Calculations on TiMo₃ in P4/mmm, #123 with RPA@r2SCAN yield a formation energy of -0.08 eV/atom.

With DFT (PBEsol), we obtain for ZrTiNi2Cu2In2 in P-4m2 a formation energy of -0.33 eV/atom.

Calculations on Y2AlGaN4 in C2/m with DFT (PBEsol) yield a formation energy of -1.13 eV/atom.

With DFT (r2SCAN), we obtain for Zr₂WIn in P4/mmm, #123 a formation energy of -0.19 eV/atom.

With TM, we obtain for YAgAu₂ in P4/mmm, #123 a formation energy of -0.38 eV/atom.

With r2SCAN+D3(BJ)-ATM, we obtain for Hf₂ZrTiS₄Se₄ in C2/m, #12 a formation energy of -1.64 eV/atom.

Calculations on Al₅As₂Bi₃ in R3m, #160 with SG4 yield a formation energy of 0.03 eV/atom.

With GAM, we obtain for MgCdSe₂ in R3m, #160 a formation energy of -0.67 eV/atom.

With vdW-DF-C09, we obtain for TaInO₂ in R3̄m, #166 a formation energy of -1.89 eV/atom.

Calculations on CaSnS₂ in P4/mmm, #123 with DFT (PBEsol) yield a formation energy of -1.35 eV/atom.

With hybrid DFT (HSE06), we obtain for Cu₂InAlSe₄ in I4̄, #82 a formation energy of -0.70 eV/atom.

Calculations on Co₁₀TiAl in Imm2, #44 with DFT (LDA) (remark: doubtful: it includes the strain energy of another functional's geometry) yield a formation energy of -0.11 eV/atom.

Calculations on Na₂PtS₂ in Immm, #71 with DFT (PBEsol) yield a formation energy of -0.87 eV/atom.

With DFT (PBEsol), we obtain for Cd₂Hg₂SSe₃ in P3m1, #156 a formation energy of -0.37 eV/atom.

With rVV10, we obtain for HfSe₂Br₂ in P1̄, #2 a formation energy of -1.20 eV/atom.

Calculations on Al4P3As in Pmm2 with PET-OMat-S (machine-learned potential) yield a formation energy of -0.59 eV/atom.

Calculations on LaPdZn₂ in R3m, #160 with DFT (PBEsol) yield a formation energy of -0.49 eV/atom.

With AM05, we obtain for KNa₂Au₃P₂ in R3̄m, #166 (remark: doubtful: it includes the strain energy of another functional's geometry) a formation energy of -0.40 eV/atom.

With DFT (PBEsol), we obtain for LaPtIrP₂ in I4̄m2, #119 a formation energy of -0.91 eV/atom.

With hybrid DFT (HSE06), we obtain for Hf₆SeS₅ in P6̄2m, #189 a formation energy of -1.46 eV/atom.

Calculations on Mg₂SiGeSe₆ in R3, #146 with hybrid DFT (HSE06) yield a formation energy of -0.62 eV/atom.

With SG4, we obtain for Pt₄SeS₃ in I4̄2m, #121 a formation energy of -0.33 eV/atom.

With DFT (PBEsol), we obtain for Mg₅SSeTe₃ in R3m, #160 a formation energy of -0.98 eV/atom.

Calculations on Tl5Br3I2 in C2/m with r2SCAN+SOC (remark: doubtful: it includes the strain energy of another functional's geometry) yield a formation energy of -0.89 eV/atom.

With PET-OMat-S (machine-learned potential), we obtain for CrCoGe in P6₃/mmc, #194 a formation energy of -0.10 eV/atom.

Calculations on SrPb₂O₂Br₂ in C2/m, #12 with DFT (LDA) (remark: doubtful: it includes the strain energy of another functional's geometry) yield a formation energy of -1.85 eV/atom.

Calculations on CaMgC₄ in Cmmm, #65 with RPA@r2SCAN yield a formation energy of 0.02 eV/atom.

Calculations on CaNiCN in P4/nmm, #129 with SCAN yield a formation energy of -0.62 eV/atom.

With r2SCAN+SOC, we obtain for NbTaC in P2₁/m, #11 a formation energy of -0.68 eV/atom.

With DFT (PBEsol), we obtain for BaAuSn in P6₃/mmc, #194 a formation energy of -0.69 eV/atom.

With PET-MAD-S 1.6 (machine-learned potential), we obtain for Rb₂NaMgF₆ in Fm3̄m, #225 a formation energy of -2.97 eV/atom.

Calculations on Ti₂CuAg₃ in P6̄m2, #187 with DFT (r2SCAN) yield a formation energy of 0.09 eV/atom.